* rhombohedral Sb2Se3 (space group R-3m, rhombohedral): the study of doping limits (r²SCAN+rVV10, against HSE06's band edges) n-type doping limit below the conduction-band bottom 0.06 eV, p-type doping limit above the valence-band top -0.47 eV, lower doping limit -0.47 eV